[r2SCAN] ZnO, doped with 10^18.1 cm⁻³ Li, grown at 1000 °C with anion share 0.9 and 10^0 bar of hydrogen, annealed at 900 °C (remark: hydrogen from H2 or its compound with the anion, whichever gives it the lower chemical potential; an upper limit): log10 of the compensating charge per cm³ = 12
[r²SCAN] SiO2: α-quartz with 1 Al, 1 C and 3 H added, and 2 Si removed, in charge state −1, structure dd10b0: energy from the start = -0.33 eV